Computed values

Hf$_6$InBi (Pm$\bar{3}$, No. 200), with the lattice vectors of Ti$_6$InBi
functional: r2SCAN
mean NN distance: 2.683 angstrom
avg. NN distance at the Hf site (14 neighbors): 3.061 angstrom

Lu$_5$BiS$_4$ (Immm, No. 71)
functional: PBEsol
mean atomic volume: 20.7 Å^3/atom